We ran DFT (r2SCAN) on C on B's site next to C on N's site in h-BN (P63/mmc) (at the measured lattice, charge 0, atom: B with 2 N at 1.44 to 1.45 Å and 1 C at 1.50 Å, 1.5 Å from the defect) and found that its Bader charge of B (ground state) is 2.12 e and its change in the Bader charge of B (from the perfect crystal) is -0.10 e.